Computed values

- a single Ga adatom on bare TiN(100): rev-vdW-DF2 (remark: the same calculation in r2SCAN+rVV10 missed its lab check on metal adatoms) Eb of the adatom relative to the free atom (negative = bound) -2.123 eV
- β-Si3N4(0001) with surface densities of 6.0 nm⁻² for NH2 and 6.0 nm⁻² for NH, band of the N-H stretch of weakly hydrogen-bonded NH bonded to two Si (2 modes per cell) at the reacting site after the step N-H* + N-Hf(NH2)3* → (N)2Hf(NH2)2* + NH3 (earlier: HfCl4 binds at N-H and loses Cl as HCl, then NH3 replaces the grafted group's Cl with NH2, releasing HCl (three times)), 1.5 nm² cell: rev-vdW-DF2 (remark: not checked against measurements; the product may have lower forms) per-cell infrared absorption intensity for light polarized normal to the surface 28 km/mol
- interstitial hydrogen near the interface of a HfO2/SiO2 stack on Si0.75Ge0.25(001) strained to the Si lattice, 0.1 Å into the Si0.75Ge0.25 from interface 1, the upper (001) face of Si0.75Ge0.25 against SiO2, bonded to 1 Ge + 1 Si at charge +1, bonded to 1 Si at charge -1: hybrid DFT (HSE06) (remark: one site in one model; this method missed its lab check) energy of the 0/-1 transition level relative to the valence-band edge of Si0.75Ge0.25 0.70 eV, (0/-1) charge transition level below the CBM of Si0.75Ge0.25 0.21 eV, (0/-1) charge transition level above the a-SiO2 VBM 4.92 eV, depth of the (0/-1) defect level below the conduction band edge of amorphous SiO2 2.55 eV, (0/-1) charge transition level above the a-HfO2 VBM 4.16 eV, depth of the (0/-1) defect level below the conduction band edge of amorphous HfO2 1.40 eV
- Aurivillius-phase SrBi2Ta2O9 (Cmc21), Au on Bi's site: G₀W₀@r2SCAN + r2SCAN relaxation energies (remark: spin-orbit coupling matters here, and is left out; less sure for a partly filled d or f shell; the carriers may be the host's own; a charge may not be stable; the host's gap is unsure; not converged with the cell's size; not checked against measurements) charge-state transition level (+3/0) referenced to the VBM 0.70 eV
- Cu (Fm-3m), Br bound to a monovacancy: DFT (r2SCAN) (remark: not checked against measurements; the small cell strains the interstitial, raising its energy) log₁₀ cv for 50% Br trapping at 100 °C (cv in vacancies per host atom) -59.8, log₁₀ cv for 50% Br trapping at 400 °C (cv in vacancies per host atom) -32.8, log₁₀ cv for 50% Br trapping at 800 °C (cv in vacancies per host atom) -20.2
- amorphous In2O3, H atom (of a hydroxyl; nearest O at 0.983 and 1.76 Å; its O has In at 2.34 Å (which has 6 O), In at 2.37 Å (6 O), In at 2.38 Å (5 O), In at 2.48 Å (6 O)) at interstitial H (charge -1; as a hydroxyl; nearest metals In at 2.4 Å, In at 2.6 Å, In at 2.6 Å, In at 2.9 Å and In at 2.9 Å): LAK on r2SCAN geometries (remark: such values missed their lab check, which had only other elements; a learned potential made the glass; it may ionize in a larger cell; metals trap two of the electrons, and in HSE06 such forms are almost never as stable as charge +1; includes a lasting rearrangement of the glass) quadrupolar coupling C_Q(²H) 0.232 MHz, asymmetry parameter of the nuclear quadrupole interaction 0.01
- reaction HfCp2(NH)* + H* → HfCp(NH)* + CpH* on Hf/N-terminated HfN(100): harmonic transition-state theory on r2SCAN+rVV10//rev-vdW-DF2 (remark: the same calculation in rev-vdW-DF2 missed its lab check on barriers; an adsorbate's ring lies on the surface, and has nearly left its metal; the saddle is only one stage's, and another may be higher; the barrier may be far too high, as the path may not begin at the reactant's lowest pose; DFT didn't follow the whole path) log₁₀(k1/s⁻¹), forward step, per site with θ = 1 for each adsorbed reactant, T = 200 °C -10.4, log₁₀(k1/s⁻¹), forward step, per site with θ = 1 for each adsorbed reactant, T = 300 °C -6.4, log₁₀(k1/s⁻¹), forward step, per site with θ = 1 for each adsorbed reactant, T = 400 °C -3.5
- monoclinic Ga2O3, Li–Sn defect pair (Li_Ga–Sn_Ga), charge +1, spin 1, on the Ga site with 4 O at a mean 1.84 Å and the Ga site with 6 O at a mean 2.00 Å, about Cs symmetry, nucleus: Ga with 4 O at 1.81 to 1.89 Å, 1.89 Å from the atom with the most spin, mean of 2 alike: r2SCAN on HSE06 geometries (remark: the sign means little, as η is near 1) nuclear quadrupole coupling constant (NQCC) of gallium-69 20.6 MHz
- alpha-Al2O3 (R-3c), C at the O position (C_O), net spin 1 μB at charge +5 and 0 μB at charge +4, in a metastable form at charge +4: DD-r2SCAN (remark: it has rearranged away from the named sites; one charge is never the lowest (negative U); the same atoms are lower as another defect; an unsure charge correction) ΔQ (+5/+4) 2.49 amu^½ Å, max. atomic displacement, +5/+4 0.29 angstrom
- amorphous Ga-Zn oxide (Ga:Zn = 5:1), Ga atom (bonded to 4 O; 3.81 Å from the defect) at an O vacancy holding two H (charge 0; as two H on metals; the missing O was bonded to 3 Ga; nearest metals Ga at 1.7 Å, Ga at 1.9 Å, Ga at 2.0 Å, Ga at 3.2 Å and Zn at 3.2 Å): LAK on r2SCAN geometries (remark: such values missed their lab check; a learned potential made the glass; includes a lasting rearrangement of the glass) ⁷¹Ga quadrupolar coupling constant C_Q 16.1 MHz
- thermal ALD of NiSi on Ni/Si-terminated NiSi(010) (axes b < a < c) from Ni(PF3)4, then SiH3CH3, doses: 10 Pa for 2 s then 100 Pa for 10 s, with 5 s purges: a mean-field microkinetic model on rev-vdW-DF2 (worse than guessing on published processes) (remark: this model missed its lab check; saturation is unsure, as dense layers rebuild the surface; no growth of NiSi, with solid SiC favoured; that may be false, as this functional puts deposition too far uphill) net Ni atom uptake per ALD cycle at 100 °C 0.00 atoms/nm², net Si atom uptake per ALD cycle at 100 °C 0.00 atoms/nm²
- P42/nmc HfO2 containing 12.5 cation% Al, 6.25 cation% Si and compensating vacancies on 3.12% of O sites, stress-free, one quasi-random Hf26Al4Si2O62 cell: DFT-PBEsol (remark: the same calculation in r2SCAN+rVV10 missed its lab check; the tetragonal cell is distorted, and is tetragonal only on average) E − E_Pca2_1 -76.3 meV per formula unit
- ZrSiO4 (I41/amd), F–H defect pair (F_O–H_i), charge +1, spin 1/2, about C1 symmetry, nucleus: O with 1 Si at 1.62 Å and 2 Zr at 2.13 to 2.27 Å, 2.27 Å from the atom with the most spin: r2SCAN on HSE06 geometries (remark: this charge is never the stable one; in a test radical the isotropic part was over 25% off the all-electron value) isotropic ¹⁷O HFCC 0.13 MHz, ¹⁷O dipolar hyperfine coupling T (A∥ = a_iso + 2T) -1.07 MHz
- interstitial O in amorphous In-Zn oxide (In:Zn = 2:1), at a site where it rests at charge 0 as a peroxide ion, with O bonded to Zn at 2.02 Å, In at 2.31 Å, and O bonded to In at 2.12 Å, Zn at 2.15 Å, Zn at 2.16 Å, Fermi level at the conduction band minimum, against ½O2: HSE06 (relaxed in HSE06) (remark: a learned potential made the glass; not checked against measurements, and a related check on crystals missed; one site in one model; includes a lasting rearrangement of the glass) ΔEf (charge -2) -0.20 eV
- I-covered Ru(0001) (1.0 I atoms per nm² on the terrace), etch step *RuI + *I → RuI2(g) (the Ru is an adatom, and takes I from the terrace), 1.01 nm² cell: transition-state theory on r2SCAN+rVV10 (remark: not checked against measurements; the initial surface has a lower form; the products lie above the transition state) decimal logarithm of the rate constant for surmounting the barrier (s⁻¹) at T = 25 °C 10.2, decimal logarithm of the rate constant for surmounting the barrier (s⁻¹) at T = 250 °C 11.2, decimal logarithm of the rate constant for surmounting the barrier (s⁻¹) at T = 600 °C 11.7
- aqueous H2O2 oxidation of the Ge-Si bond in a Ge(OSiH3)2(SiH3)-SiH3 cluster representing SiGe with a native oxide layer, 3 further explicit waters, etchant at 1 mol/L, multistep oxidation: LC-ωPBE-D3(BJ)/SMD//B3LYP-D4 (remark: this method missed its lab check) G(INT1) − G(separated reactants) at 25 °C with the bond intact 83.1 kJ mol⁻¹, G_rel of Int2 (bond cleaved without replacement, T = 25 °C, isolated reactants as zero) 84.5 kJ mol⁻¹, Gibbs energy of the third transition state relative to the separated reactants (Ge-O forms, O-O breaks and 2 H transfers, 25 °C) 114.1 kJ/mol
- clean rutile GeO2(110) slab, ordered monolayer of the sulfonic acid C8H18O3S (R-SO3H → RSO3* + H*, R = octyl, H* on a surface anion), 4.2 molecules per nm², 3 per cell: optB88-vdW on rev-vdW-DF2 geometries (remark: this kind of calculation missed its lab check; sensitive to the slab's thickness; such changes were mostly too negative; not every molecule is bonded to the surface) work function shift ΔΦ on coating (vacuum-level step, excluding band bending) -1.70 eV
- monoclinic ZrO2 (P21/c), interstitial O, net spin 1 μB at charge -1 and 0 μB at charge -2: HSE06 + one-dimensional multiphonon theory (remark: one charge is never the lowest (negative U); such values missed their lab check badly, and real capture can be far faster) direct NMP electron capture cross section, 300 K, charge state -1 2.8e-19 cm², direct NMP electron capture cross section, 150 K, charge state -1 1.1e-20 cm², direct NMP electron capture cross section, 450 K, charge state -1 2e-18 cm², electron capture coefficient Cn at 300 K by direct multiphonon capture, initial charge state -1 1.9e-12 cm³/s, Ea of the electron capture cross section around 300 K, defect initially in charge state -1 0.13 eV
- gaseous ZrHCl, name: chlorohydridozirconium: binary-encounter-Bethe (BEB) theory on G0W0 levels//ωB97X-D3(BJ) (remark: not checked against measurements) electron-impact total ionization cross section (TICS) at 8 eV 0.170 Å², electron-impact total ionization cross section (TICS) at 10 eV 0.763 Å², electron-impact total ionization cross section (TICS) at 12 eV 1.59 Å², electron-impact total ionization cross section (TICS) at 15 eV 3.49 Å², electron-impact total ionization cross section (TICS) at 20 eV 5.92 Å², electron-impact total ionization cross section (TICS) at 30 eV 8.50 Å²
- N_O near the a-HfO2/a-InGaZn4O7 interface, 0.8 Å into the amorphous InGaZn4O7 from interface 2, at a site bonded to 1 Hf + 1 In + 2 Zn, Fermi level at the VBM of amorphous InGaZn4O7, against N2 molecules and O2 molecules: DFT (r2SCAN) (remark: one site in one model; includes a wider rearrangement of the stack; not checked against measurements) ΔEf, charge state +5 -0.87 eV, ΔEf, charge state +1 3.47 eV
- Si substituting for Ni at the NiAl(110)/Ta-terminated WC-type TaN(0001) coincidence interface, one solute atom per 1.51 nm², matched at 13:20 surface cells, rotated by 16.1°, TaN strained by 1.5% and -0.6%: DFT (r2SCAN) (remark: this method missed its lab check; an idealized interface, with no sites tried inside the TaN; the host has moments that may be an artifact; the conductor would break within itself first) Rice-Wang change in cleavage work per impurity atom (negative when embrittling), impurity left on the TaN side of the cleaved interface -0.48 eV
- gaseous AlCl(NMe3), name: chloro(trimethylamine)aluminium: G0W0@ωB97X-D3(BJ)//ωB97X-D3(BJ) (remark: not checked against measurements) binding energy of the occupied level numbered 14 from the HOMO, degenerate sets counted once 29.8 eV
- thermal ALD of MoSi2 films on a (10-11)-oriented, Si-terminated hexagonal MoSi2 substrate by successive exposures to MoBr4 and SiH2I2, doses: 10 Pa for 2 s then 100 Pa for 10 s, with 5 s purges: a mean-field microkinetic model on r2SCAN+rVV10//rev-vdW-DF2 (worse than guessing on published processes) (remark: this model missed its lab check; growth from the precursor alone may be false; some by-products' volatility is assumed; saturation is unsure, as dense layers rebuild the surface; self-limited growth, off the film's composition) net Mo atom uptake per ALD cycle at 300 °C 0.67 atoms/nm², net Si atom uptake per ALD cycle at 300 °C 0.48 atoms/nm²
- interstitial H near the Al2O3/In0.5Ga0.5As(110) interface, 8.0 Å into the In0.5Ga0.5As from interface 2, the lower (110) face of In0.5Ga0.5As against Al2O3, bonded to 1 As at charge +1, bonded to 1 Ga at charge -1: HISS (remark: one site in one model; a metastable level in HSE06; its depth differs with its charge; the same calculation in HSE06 missed its lab check) energy of the 0/-1 transition level relative to the valence-band edge of In0.5Ga0.5As 0.36 eV
- step AlH(CH3)* → AlH* + CH3* on the θ phase of CuAl2, (101) facet, Al/Cu-terminated: r2SCAN+rVV10//rev-vdW-DF2 (remark: this method puts whole depositions too far uphill) ΔEr (each adsorbed species calculated separately) 0.09 eV
- La,H-codoped polar orthorhombic HfO2 (Pca2₁) with La on 6.25% of cation sites and H on 3.12% of anion sites, stress-free, one quasi-random Hf30La2O62H2 cell: HSE06 on r2SCAN+rVV10 geometries (remark: not checked against measurements) calculated energy gap (counting any defect levels) 5.78 eV
- InAl3P4 (P-43m), interstitial Au, an ordered alloy: DD-RSH-CAM (remark: a lower state may be missing; this method missed its lab check on levels) zero-phonon line for hole capture in charge state 0 1.87 eV, lattice reorganization energy λ (h⁺ capture, initial q = 0) 0.45 eV, average vibrational quantum for hole capture by a center of charge 0 28 meV, lower bound on the electron–phonon coupling strength (Huang–Rhys S) for hole capture at defect charge 0 16.3, crossing-point barrier for nonradiative multiphonon hole capture by the center in charge state 0 1.11 eV, Eem (radiative h⁺ capture, initial charge 0) 1.42 eV
- bare cubic TaN(100), distorted, surface N atom (bonded to 4 Ta, and to C of the adsorbate; 0.3 Å above the adsorbate-free surface's top heavy atom) beside intact adsorbed EtCOOH, coverage 0.65 per nm²: r2SCAN on r2SCAN+rVV10 geometries (remark: the thin slab distorts; the surface is metastable, as it has a lower form; at best metastable, as a reacted form is lower) atoms-in-molecules (AIM) charge on N in the ground state -1.46 e, net Bader charge of the core-ionized nitrogen atom, core-hole charge included -1.30 e
- (001)Si/Si2N2O structure, Si atom (bonded to 2 O at 1.62 to 1.66 Å, 1 N at 1.73 Å and 1 Si at 2.59 Å; 1.3 Å from the defect's centre; 3.3 Å into the amorphous Si2N2O from the interface) at an O vacancy (charge 0; 2.8 Å into the amorphous Si2N2O from the interface) in a stack: PBEsol ΔSCF on HSE06 geometries (remark: atoms' shifts narrowly missed their lab check; one small model of the interface; the frozen core made Si's shifts 12% too large in test molecules) Si 2p chemical shift relative to the same atom in the absence of the defect -0.73 eV, contribution of initial-state effects to the silicon 2p XPS shift compared with the same atom without the defect -0.05 eV, final-state (screening) contribution to the Si 2p binding energy shift relative to the same atom in the defect-free structure -0.68 eV
- NbSi2 (niobium silicide) (P6222), Ni diffusing by the vacancy mechanism, on Si's site, paired with a vacancy of Si: PBEsol on r2SCAN geometries (remark: not checked against measurements; activation energies built on it missed their lab check) energy barrier for migration parallel to [001] 0.76 eV, upper bound on the migration barrier for three-dimensional diffusion 1.00 eV, highest saddle-point energy for solute jumps, relative to the most stable solute–vacancy pair 0.76 eV
- gaseous RhH(PH2)Cl3: PW6B95-D3(BJ)//ωB97X-D3(BJ) (remark: a ground state's spin is unsure; a species has a lower, rearranged form) triplet energy relative to the singlet state 2.2 kJ mol⁻¹
- RhSi (Pnma), Ni migration by the interstitial mechanism, axes b < a < c: DFT (r2SCAN) Bader charge of Ni in the lowest-energy configuration -0.96 e, magnetic moment of Ni in the lowest-energy state 0 Bohr magnetons, ΔV_rel (ground state) 11.9 Å³, nearest nickel-silicon separation in the lowest-energy state 2.10 angstrom, nearest nickel-rhodium separation in the lowest-energy state 2.49 angstrom